Calculations on the (10-10) surface of HfTaN2 (space group P63/mmc) with r2SCAN yield a work function of 3.49 eV.